PET-MAD-S 1.6 (machine-learned potential) run on Ga3P2Sb [#156], (11-20) facet, 4.0 Å film finished: surface formation energy = 0.5 J/m^2